Crystal & Case & Theory & Remark & out-of-plane IR intensity per cell [km/mol] \\
\hline
(101)-oriented alpha-cristobalite SiO$_{2}$ with 4.9 Q3 Si-OH surface sites per nm² & band of the bend of OH bonded to Al (mixed with the symmetric Al-O stretch of OH bonded to Al; skeletal bend at Al bonded to four O; the higher in wavenumber of 2 such; one mode per cell) at the reacting site before the step Al-O-H* + HfCl4 → Al-O-HfCl3* + HCl (earlier: AlMe3 monomer binds at O-H and loses Me as CH4, then H2O replaces the grafted group's Me with OH, releasing CH4 (twice)), 1.6 nm² surface cell & GGA-PBEsol & not checked against measurements; less sure, as it couples to atoms that were held & 3.6 \\